Computed values

indium zinc oxide (amorphous, 5 In per 1 Zn), O atom (bonded to 3 In; to 4 In without the defect; 3.80 Å from the defect) at an O vacancy holding two H (charge +2; as one H on metal and a hydroxyl; the missing O was bonded to 3 In; nearest metals In at 2.0 Å, In at 2.3 Å, In at 2.7 Å, Zn at 2.8 Å and In at 3.5 Å) / HSE06 on r2SCAN geometries (remark: such values missed their lab check; a learned potential made the glass) / quadrupole coupling C_Q of ¹⁷O: 2.85 MHz
bare anatase TiO2(101), C atom (bonded to O and 2 C, and to O of the surface) of intact adsorbed hexafluoroacetylacetone (enol), coverage 0.86 per nm² / PBEsol ΔSCF on r2SCAN+rVV10 geometries (remark: its lab check passed, but had no case like this; at best metastable, as a reacted form is lower) / core-level C 1s binding energy (from the vacuum level of the adsorbate-free surface, calibrated to one measured line): 293.87 eV
adsorbate-free W(110), band of the bend of CH bonded to two C and three W (mixed with the C-C stretch of CH bonded to two C and two W; bend of CH bonded to two C and W; the 2nd highest in wavenumber of 3 such; one mode per cell) at the reacting site after the step RuCp2 → Ru(C5H5)* + C5H5*, 1.1 nm² cell / rev-vdW-DF2 (remark: not checked against measurements; the product may have lower forms) / infrared intensity (per cell, field normal to the surface): 0.0 km/mol
zinc-blende GaP in F-43m, Sb on Ga's site, neutral / r2SCAN + T-matrix (remark: not checked against measurements; its structure depends on the supercell's size) / lowest resonant phonon-scattering frequency (sharp or broad, from the scattering phase shifts): 1.2 THz
C2H5* + O* -> CH3CH* + OH* on Rh (100) / RPBE//rev-vdW-DF2 (remark: not checked against measurements) / reaction energy (each species adsorbed separately): -0.37 eV
periclase (magnesium oxide), complex formed by Li substituting for Mg and Li substituting for Mg, charge -1, spin 1/2, about C2v symmetry, nucleus: O with 4 Mg at 2.04 to 2.06 Å and 2 Li at 2.10 to 2.11 Å, 3.12 Å from the atom with the most spin / r2SCAN on HSE06 geometries (remark: HSE06, which gave the structure, may spread the hole too far; in a test radical the isotropic part was over 25% off the all-electron value) / isotropic ¹⁷O hyperfine coupling a: -12.5 MHz / axial ¹⁷O hyperfine coupling b (A∥ = a + 2b): -15.5 MHz
(001)-oriented m-HfO2 (P21/c) between two iridium (110) electrodes shorted to each other, 8 cation planes thick, clamped to the polar phase's lattice, twofold axis a along the polar phase's long axis, fcc Ir strained to fit the film, abrupt single-domain model, at the wider of its two interfaces / r2SCAN+rVV10 (remark: not checked against measurements) / areal density of contacts from the film's O to the electrode's Ir: 6.4 per nm² / shortest length of contacts from the film's O to the electrode's Ir: 1.93 Å / mean length of contacts from the film's O to the electrode's Ir: 2.02 Å / areal density of contacts from the film's Hf to the electrode's Ir: 22.9 per nm² / shortest length of contacts from the film's Hf to the electrode's Ir: 2.84 Å / mean length of contacts from the film's Hf to the electrode's Ir: 3.31 Å
(0001) face of β-Si3N4 bearing 6.0 NH2 and 6.0 NH per 100 Å², reaction N-H* + TiCp(NMe2)3 → N-Ti(C5H5)(NMe2)2* + HNMe2 (first ligand exchange), 1.50 nm² cell / transition-state theory on HSE06-D3(BJ)//r2SCAN+rVV10 (remark: r2SCAN+rVV10 missed its lab check on barriers) / log10 of the rate constant of crossing the barrier in s⁻¹ (from the adsorbed state, 100 °C): -8.3 / log10 of the rate constant of crossing the barrier in s⁻¹ (from the adsorbed state, 200 °C): -4.1 / log10 of the rate constant of crossing the barrier in s⁻¹ (from the adsorbed state, 300 °C): -1.3 / log10 of the rate constant of crossing the barrier in s⁻¹ (from the adsorbed state, 400 °C): 0.7
gallium zinc oxide (amorphous, 2 Ga per 1 Zn), H atom (neighbours Zn at 1.75 Å (which has 4 O); nearest O at 2.53 and 2.64 Å; H at 0.922 Å) at an O vacancy holding two H (charge +1; as H2; the missing O was bonded to 2 Ga and 2 Zn; nearest metals Ga at 2.2 Å, Ga at 2.3 Å, Zn at 2.3 Å, Zn at 2.4 Å and Zn at 3.4 Å) / LAK on r2SCAN geometries (remark: a learned potential made the glass; this form is never the stable one in HSE06) / net s spin on the atom (in its PAW sphere): 0.045 electrons
acacH* → acac* + H* on Co/Si-terminated CoSi2(110), Hacac: acetylacetone (enol), acac: acetylacetonate / r2SCAN+rVV10//rev-vdW-DF2 (remark: not checked against measurements) / reaction energy (each species adsorbed separately): -0.54 eV
initially bare monoclinic WO3(001), after replacing 2.8 O per nm² by 2 F each, removal of one surface atom as WO2F2(g), 1.08 nm² cell / r2SCAN+rVV10 (remark: not checked against measurements; an upper bound) / removal energy (at the easiest site found, with any ligands taken from the surface): 3.97 eV
gaseous SiMe3(NEtMe), name: (ethylmethylamino)trimethylsilane / binary-encounter-Bethe (BEB) theory on G0W0 levels//ωB97X-D3(BJ) (remark: not checked against measurements) / total electron-impact ionization cross section at 10 eV: 0.307 Å² / total electron-impact ionization cross section at 12 eV: 0.934 Å² / total electron-impact ionization cross section at 15 eV: 3.24 Å² / total electron-impact ionization cross section at 20 eV: 9.02 Å² / total electron-impact ionization cross section at 30 eV: 17.2 Å² / total electron-impact ionization cross section at 50 eV: 23.6 Å²
ordered Hf0.5Zr0.5O2 in Pc, complex formed by La substituting for Hf and W substituting for Hf, an ordered alloy, in its lowest form at each charge / r²SCAN (remark: the supercell may bias an open shell's anisotropy; not checked against measurements) / slope of the formation energy with tensile biaxial strain in the (001) plane (charge -1, Fermi level at the valence band top): -207 meV/% / slope of the formation energy with tensile strain under uniaxial stress along [100] (charge -1, Fermi level at the valence band top): -40 meV/%
gallium zinc oxide (amorphous, 5 Ga per 1 Zn), O atom (bonded to 3 Ga; 2.97 Å from the defect) at an O vacancy holding one H (charge +1; as H on metal; the missing O was bonded to 3 Ga; nearest metals Ga at 1.9 Å, Ga at 2.0 Å, Ga at 2.3 Å, Ga at 3.4 Å and Ga at 3.4 Å) / r²SCAN (remark: such values missed their lab check; a learned potential made the glass) / quadrupole coupling C_Q of ¹⁷O: 3.67 MHz / field-gradient asymmetry η: 0.78
a-InGaZnO4 at a low density of 5.53 g/cm³, Zn atom (neighbours O at 1.87, 1.92 and 1.98 Å; nearest metal In at 2.68 Å; 2.61 Å from the defect) at an O vacancy holding one H (charge 0; as H on metal; the missing O was bonded to 2 In, 1 Ga and 1 Zn; nearest metals Ga at 1.8 Å, In at 2.0 Å, In at 2.5 Å, Zn at 2.6 Å and In at 3.2 Å) / HSE06 on r2SCAN geometries (remark: a learned potential made the glass; this form is never the stable one in HSE06) / net s spin on the atom (in its PAW sphere): 0.020 electrons / net p spin on the atom (in its PAW sphere): 0.043 electrons / net d spin on the atom (in its PAW sphere): 0.021 electrons
aqueous [TiCl2(OH)2(H2O)2]⁻, distorted octahedral, doublet / ωB97M-V/SMD//B3LYP-D4 with no outer waters / intrinsic atomic orbital charge on Ti: 1.21 e / mean intrinsic atomic orbital charge per Cl ligand: -0.69 e / mean intrinsic atomic orbital charge per water ligand: 0.11 e / mean intrinsic atomic orbital charge per hydroxide ligand: -0.52 e / intrinsic atomic orbital charge on the most positive H: 0.425 e / spin population on Ti: 0.97
boron nitride (BN), N recoil, hexagonal BN structure, bonded to 3 B, 192-atom cell at 0 K, at r2SCAN+rVV10's lattice, kicked along [0 -1 1 0.32], 63° from pointing at a bonded neighbour, on a line that passes 1.2 Å from the B atom 2.6 Å ahead, one trajectory after a recoil of 24.8 eV / r2SCAN molecular dynamics / distance of the struck atom from its site (at 2.43 fs): 0.44 Å / distance of the struck atom from its site (at 3.67 fs): 0.65 Å / distance of the struck atom from its site (at 5.63 fs): 0.95 Å / distance of the struck atom from its site (at 7.78 fs): 1.24 Å / distance of the struck atom from its site (at 12.04 fs): 1.69 Å / distance of the struck atom from its site (at 17.4 fs): 2.14 Å
ZB ZnO containing 16.7% lithium and 16.7% yttrium (cation basis), stress-free, one quasi-random Zn32Li8Y8O48 cell / LDA (remark: not checked against measurements) / energy relative to the wurtzite phase: 35.4 meV per formula unit
dissociation of adsorbed SiCl4 into SiCl3* and Cl* on the Ru/Si-terminated (110) surface of CsCl-type RuSi at a F precoverage of 12.3 nm⁻², 0.97 nm² cell / harmonic transition-state theory on rev-vdW-DF2 (remark: this method missed its lab check on clean surfaces' barriers; the layer has a lower arrangement that the search missed; the surface itself rearranges; counts from the reactant's rearranged layer; the top may be too high, as its layer is in a higher form than the reactant's; may include a further rebuilding of the surface; only an estimate, as no saddle converged; DFT didn't follow the whole path) / log10 of the reaction probability per collision from the gas (300 °C, if the layer doesn't block it): -31.5
hydrogenated amorphous silicon, with 10% H (modelled as H12Si108), reaction Si-H + H2S → Si-SH + H2 of one molecule with one Si-H bond, at one 1.5 Å bond picked for a low transition state, with the attacked Si bonded to 1 H and 3 Si, and the leaving H to 1 Si / transition-state theory on r2SCAN+rVV10 (remark: not checked against measurements; a learned potential made the glass; other bonds change too; some cells of the glass have a lower form; the highest of 3 saddles; a higher saddle may lie on the way; the gap nearly closes, so one determinant may be unreliable; no tunnelling or back reaction) / log10 of the rate per bond in s⁻¹ (in equilibrium with the gas at 1 bar, 400 °C): 0.6 / log10 of the rate per bond in s⁻¹ (in equilibrium with the gas at 1 bar, 900 °C): 3.7
Ru(0001) fully covered with fcc-site H, Ga atom (bonded to 3 Cl, and to Ru of the surface) of intact adsorbed GaCl3, coverage 0.99 per nm² / RPBE ΔSCF on r2SCAN+rVV10 geometries (remark: its lab check passed, but had no case like this; its calibration, in a metal, may not carry over) / core-level Ga 2p3/2 binding energy (from the Fermi level, calibrated to one measured line): 1116.72 eV
pristine Cu(111) surface, reaction MoOCl4 → MoOCl3* + Cl* (dissociative adsorption), 0.88 nm² cell / r2SCAN+rVV10 (remark: this method missed its lab check on barriers; a higher saddle may lie on the way; the saddle covers only a later part of the step; the saddle covers only part of the step) / reverse barrier: 0.08 eV
indium gallium oxide (amorphous, 2 In per 1 Ga), O atom (bonded to 2 In and 1 Ga at 1.86 to 2.17 Å), defect-free, quenched sample 6 / r²SCAN (remark: such values missed their lab check; a learned potential made the glass) / quadrupole coupling C_Q of ¹⁷O: 4.58 MHz / field-gradient asymmetry η: 0.53
clean (110) surface of GaAs, neutral N atom on As's site, 1.35 nm² cell / ωB97M-V//r2SCAN+rVV10 (remark: r2SCAN+rVV10 missed its lab check) / segregation energy from the sixth atomic layer to the top atomic layer (negative if favourable): -0.29 eV / segregation energy from the sixth atomic layer to the second atomic layer (negative if favourable): -0.37 eV / segregation energy from the sixth atomic layer to the third atomic layer (negative if favourable): 0.09 eV / segregation energy from the sixth atomic layer to the fourth atomic layer (negative if favourable): -0.04 eV